{"compound": "YTh2H6", "space_group": "Cmmm", "method": "r²SCAN", "total magnetic moment per atom [Bohr magnetons per atom]": 0.00}
{"compound": "Mg2AsN3", "space_group": "Cmc21", "method": "r²SCAN with independent particles and HSE06's gap", "reciprocal dispersive power": 31.3, "spread in the absorption edge across light polarizations [eV]": 0.47, "high-frequency dielectric constant ε_∞ in the independent-particle approximation": 4.22, "theoretical maximum solar cell efficiency for a film 500 nm thick [%]": 0.0, "optical absorption coefficient α at 589 nm [per μm]": 0.00}